DFT results

ordered Mg₀.₂Zn₀.₈O [No. 12], -1% (001) biaxial strain | DFT-PBEsol | volume 9.5 A^3/atom